DFT results

Task: estimate the r²SCAN result for CaCu2GeSe4 (I-42m).
Answer: V/N 24.0 A^3/atom

Task: estimate the SevenNet-l3i5 (machine-learned potential) result for the Cs2PdAuO4 (0 1 0) surface (Amm2) (10.4 Å slab).
Answer: surface energy per unit area 0.16 J m-2

Task: estimate the r2SCAN+rVV10 result for Ti3Pt (Pm-3n).
Answer: electronic density of states near the Fermi level (within about 0.4 eV) 1.143 states/eV per atom

Task: estimate the PBEsol result for the MgMnSi (1 0 0) surface (P4/nmm) (5.7 Å slab).
Answer: E_vac − EF 4.21 eV

Q: What does HSE06 give for the (010) surface of HfNb11 (Cmmm) (7.0 Å film)?
A: The calculated VBM–CBM gap is 0.00 eV.

Q: What does PET-MAD-S 1.6 (machine-learned potential) give for the Sn4PSe3 (1 0 0) surface (I4/mmm) (8.7 Å slab)?
A: The surface energy per unit area is 0.31 J m-2.

Q: What does PET-MAD-S 1.6 (machine-learned potential) give for LiAlS2 (lithium aluminum disulfide) (I-42d)?
A: The bulk modulus is 47 GPa.

Q: What does PBEsol give for Ir substituting for Co in La3CoSn (Pm-3m) (1 in 8)?
A: The electronic density of states near the Fermi level (within about 0.4 eV) is 0.764 states/eV per atom.

Q: What does PBEsol give for a (010) thin film of Mn2Ir (thickness ≈ 7 Å, Pt substituted for the outermost Ir) (remark: doubtful)?
A: The E_vac − EF is 4.54 eV.

Q: What does r2SCAN+D3(BJ)-ATM give for the Sr5S4Se (1 0 0) surface (C2/m) (6.1 Å slab)?
A: The electron affinity (EA) is 2.72 eV.

Task: estimate the HSE06 result for YNi2In (P63/mmc).
Answer: calculated VBM–CBM gap 0.00 eV

Q: What does HSE06 give for a (010) film of Sc6Au5Ag (about 7 Å thick ({110} on the underlying cubic axes), with Pd for the outermost Au) (remark: doubtful)?
A: The electronic density of states near the Fermi level (within about 0.2 eV) is 0.431 states/eV per atom.

Q: What does PBEsol give for the neutral Li_i defect in Cd6HgSe7 (R3m) (42-site supercell, all Δμ = 0 relative to the elemental phases)?
A: The E_f is -0.75 eV.

Task: estimate the r²SCAN result for the MgHg2Zn2Te5 (1 0 0) surface (Imm2) (6.7 Å slab).
Answer: VBM depth below vacuum 5.04 eV

Task: estimate the r²SCAN result for the VMn2As (1 1 0) surface (Fm-3m) (4.0 Å slab) (remark: doubtful).
Answer: E_vac − EF 4.51 eV

Task: estimate the r²SCAN result for Au substituting for Hg in Pd5HgP (P4/mmm) (1 in 4).
Answer: cell parameter a 3.942 Å, lattice parameter c 7.013 Å, mean dopant-site bond length (CN = 12) 2.844 Å and atomic volume change ΔΩ/Ω0 -0.529 %

Q: What does r²SCAN give for N substituting for C in Y6In2C (Fm-3m) (1 in 4)?
A: The substitution energy is -1.90 eV.

Task: estimate the BEEF-vdW result for the Pd_Ag defect (site 3 of 4) in Ba3Ag8 (Immm) (12.5% Pd doping).
Answer: electronic density of states near the Fermi level (within about 0.4 eV) 0.377 states/eV per atom

Task: estimate the mBEEF result for Pt4NiAu (P4/mmm) (remark: doubtful: it includes the strain energy of another functional's geometry).
Answer: enthalpy of formation -0.02 eV per atom

Q: What does PBEsol give for the neutral Vac_Rh defect (5-fold site) in LaRh2P2 (I4/mmm) (calculated in a cell of 30 atoms)?
A: The electronic density of states near the Fermi level (within about 0.4 eV) is 0.420 states/eV per atom.

Task: estimate the BEEF-vdW result for a (100) thin film of Mo2RuNi (~8 Å thick ({110} of the parent tetragonal lattice), outermost Ni replaced by Pt).
Answer: calculated VBM–CBM gap 0.00 eV

Task: estimate the PET-MAD-S 1.6 (machine-learned potential) result for InGa3AsSb3 (Cm).
Answer: V/N 28.9 A^3/atom

Task: estimate the HSE06 result for the (100) surface of LaRuIrB2 (I-4m2) (5.9 Å film).
Answer: calculated VBM–CBM gap 0.00 eV

Task: estimate the HISS result for the As_S defect (next to 3 Cd) in PbCd3S4 (Pm) (substituted fraction x = 1/16).
Answer: calculated E_LUMO − E_HOMO 0.950 eV, net spin magnetization integrated over the cell 1 Bohr magnetons and largest on-site spin moment 0.297 Bohr magnetons

Task: estimate the PBEsol result for the Cr_Ge defect in A15-type V3Ge (12.5% Cr doping).
Answer: electronic density of states near the Fermi level (within about 0.4 eV) 1.165 states/eV per atom

Task: estimate the SevenNet-0 (machine-learned potential) result for the Au_Cd defect in CdZnSi2P4 (I-4) (substituted fraction x = 1/5).
Answer: substitution energy 0.23 eV

Task: estimate the SevenNet-l3i5 (machine-learned potential) result for the neutral N_i defect in Mo12IrNiAl2 (Pmm2) (32-site supercell, all Δμ = 0 relative to the elemental phases).
Answer: E_f 0.43 eV

Task: estimate the HSE06 result for the monoclinic Cu2SiS3 (0 1 0) surface (5.5 Å slab).
Answer: electron affinity (EA) 5.53 eV

As measured, bulk K2CdSnS4 (monoclinic) has a band gap of 2.2 eV.
Q: What does LDA give for the K2CdSnS4 (1 0 0) surface (C2) (17.7 Å slab)?
A: The calculated VBM–CBM gap is 1.68 eV.

Q: What does LDA give for the neutral Vac_O defect (next to 4 Ga) in ZnGa5O8 (I-4m2) (calculated in a cell of 28 atoms)?
A: The electronic density of states near the Fermi level (within about 0.4 eV) is 0.055 states/eV per atom.

Task: estimate the r²SCAN result for the Zr2AuAg (1 0 0) surface (I4/mmm) (10.6 Å slab).
Answer: E_vac − EF 3.75 eV

Task: estimate the r2SCAN+SOC result for the Sb_Sn defect in SnGe3 (I-42d) (substituted fraction x = 1/8).
Answer: electronic density of states near the Fermi level (within about 0.4 eV) 0.145 states/eV per atom